DFT results

sodium calcium indium phosphide NaCaIn3P4 [P-43m], at the lattice parameters of NaSrIn3P4 by MACE-MPA-0+D3(BJ) (machine-learned potential) -> lowest zone-center optical phonon frequency (negative if imaginary) 53.09 cm⁻¹
Pt2Si3 [P63/mmc] by PET-MAD-S 1.6 (machine-learned potential) -> lowest zone-center optical phonon frequency (negative if imaginary) 24.07 cm⁻¹
cadmium(II) bromide (CdBr2), sheet by PET-OMat-S (machine-learned potential) -> lowest zone-center optical phonon frequency (negative if imaginary) 68.93 cm⁻¹
ordered Cd0.5Hg0.5Se [P-4m2], at the lattice parameters of CdHgS2 by DFT-PBEsol -> lowest zone-center optical phonon frequency (negative if imaginary) -32.65 cm⁻¹
cubic antiperovskite Na3OI, ε_biax = +2.4% in the (001) plane, all other strains zero by DFT-PBE -> lowest zone-center optical phonon frequency (negative if imaginary) 84.93 cm⁻¹, average ε∞ 3.668, direction-averaged n(0) 1.915
PtTe2 [P-3m1] by DFT-r2SCAN -> lowest zone-center optical phonon frequency (negative if imaginary) 110.9 cm⁻¹
yttrium palladium indium silicide Y2PdInSi4 [P4/mmm] by PET-OMAD-S (machine-learned potential) -> lowest zone-center optical phonon frequency (negative if imaginary) -63.53 cm⁻¹
boron nitride (BN) [Fmm2], -2% [010] uniaxial strain by GFN1-xTB (tight binding) -> lowest zone-center optical phonon frequency (negative if imaginary) 634.0 cm⁻¹
defect chalcopyrite HgGa2S4 [I-4], +1% biaxial strain in the (001) plane by DFT-PBEsol -> lowest zone-center optical phonon frequency (negative if imaginary) 57.52 cm⁻¹, average ε∞ 6.892, direction-averaged n(0) 2.625 [experiment: unstrained HgGa2S4 (I-4): refractive index = 2.5349 (at 632.8 nm, along c, 298 K)]
zirconium vanadium nitride ZrV4N5 [R-3m] by GFN1-xTB (tight binding) (remark: doubtful: it relaxed to a cell whose proportions differ from the given one's by over 8%) -> lowest zone-center optical phonon frequency (negative if imaginary) 73.49 cm⁻¹
4H-zinc(II) sulfide [P6_3mc] by DFT-PBE -> lowest zone-center optical phonon frequency (negative if imaginary) 54.30 cm⁻¹, average ε∞ 5.884, direction-averaged n(0) 2.426, birefringence Δn (ne − no) 0.011 [experiment: ZnS (phase not stated): electronic permittivity = 5.13; ZnS (sphalerite, F-43m): refractive index = 2.37 (at 589 nm, mineral); ZnS (wurtzite, P63mc): size of the birefringence = 0.004 (single crystal, at 1400 nm)]
c-zirconium oxide, pressurized to 6 GPa by DFT-PBE -> lowest zone-center optical phonon frequency (negative if imaginary) 247.3 cm⁻¹
zinc-blende SiGe [F-43m], +2.4% biaxial strain in the (110) plane by PET-OMAD-S (machine-learned potential) -> lowest zone-center optical phonon frequency (negative if imaginary) 383.7 cm⁻¹
ordered Mg0.5Hg0.5S [R3m], -1.6% [11-20] uniaxial strain by DFT (LDA) -> lowest zone-center optical phonon frequency (negative if imaginary) 42.09 cm⁻¹
rock-salt lead(II) telluride, +1% [001] uniaxial strain by DFT-PBE -> lowest zone-center optical phonon frequency (negative if imaginary) 15.13 cm⁻¹
ordered Ge0.125Si0.875 [P-43m], (001) in-plane biaxial strain of -3.6% by GFN1-xTB (tight binding) -> lowest zone-center optical phonon frequency (negative if imaginary) 83.23 cm⁻¹
wurtzite AlN [P63mc] by DFT-PBE -> lowest zone-center optical phonon frequency (negative if imaginary) 235.8 cm⁻¹, average ε∞ 4.562 [experiment: electronic permittivity = 4.6]
Sr6CN2S [P4/mmm] by PET-MAD-S 1.6 (machine-learned potential) -> lowest zone-center optical phonon frequency (negative if imaginary) -114.1 cm⁻¹
CdGePSb [R3m] by DFT-PBEsol -> lowest zone-center optical phonon frequency (negative if imaginary) 26.74 cm⁻¹
InGa2NAs2 [P3m1] by DFT-PBE -> lowest zone-center optical phonon frequency (negative if imaginary) 40.71 cm⁻¹
chromium gallium oxide Cr3GaO [Pm-3m] by DFT-PBEsol (remark: doubtful) -> lowest zone-center optical phonon frequency (negative if imaginary) 46.01 cm⁻¹
Au2Bi [Fd-3m], at 1.5 GPa by DFT-PBE -> lowest zone-center optical phonon frequency (negative if imaginary) 15.52 cm⁻¹
gallium scandium oxide GaScO3 [P3m1] by PBE+D3(BJ) -> lowest zone-center optical phonon frequency (negative if imaginary) 97.09 cm⁻¹, average ε∞ 4.476, direction-averaged n(0) 2.116
wurtzite InN [P63mc], +3.6% shear strain between [0001] and [1-100] by PET-OMat-S+D3(BJ) (machine-learned potential) -> lowest zone-center optical phonon frequency (negative if imaginary) 82.65 cm⁻¹